Ta2NiTe3 [#12] was studied in r2SCAN+rVV10, from the Fermi surface, where its mean intraband plasma frequency equals 1.73 eV.

BC3 [R-3m] was studied in r2SCAN+rVV10, where its ΔHf equals 0.2 eV/atom.

CsBiF6 [R-3] was studied in r²SCAN, where its average discharge voltage to a 1.5 V cutoff vs. Li metal equals 3.30 V, its lithium storage capacity with a lower cutoff voltage of 1.5 V equals 353 mAh/g and its ΔV/V (Li half-cell, discharged to 1.5 V) equals 31 %.

Within HSE06, Tm2SeS2 [#5] (remark: 4f levels left out) is found to have a computed bandgap of 3.1 eV.